Computed values

TPSSh predicts that KTlS₂ (P6̄m2) (in the RbTlS₂ lattice) has a calculated minimum vertical band gap of 2.360 eV.